wadsleyite (Mg2O4Si), at 5 GPa / r2SCANh / calculated band gap: 6.7 eV; vs expt.: Mg2O4Si (forsterite, Pnma) at ambient pressure: band gap 8.8 eV